Calculated properties

We ran r2SCAN+U on Fe3Li2O8Sb (P63mc) and found that its energy above hull is 16 meV/atom, its density is 4.87 g/cm³ and its formation energy with spin-orbit coupling is -1.849 eV/atom.